DFT results

[r2SCAN] orthorhombic La3B2N4 (001) (Immm), La termination above 2 N: change in distance of the outermost La atoms from the slab midplane on relaxation = -0.22 Å
[r2SCAN with HSE06 band edges] T-YTaO4 (I41/a), N on O's site (remark: further charges may be stable): (3+/2+) thermodynamic transition level above the valence band edge = 1.12 eV, (3+/2+) thermodynamic transition level below the conduction band edge = 4.93 eV, (2+/0) thermodynamic transition level above the valence band edge = 1.89 eV, (2+/0) thermodynamic transition level below the conduction band edge = 4.16 eV, (0/1-) thermodynamic transition level above the valence band edge = 1.92 eV, (0/1-) thermodynamic transition level below the conduction band edge = 4.14 eV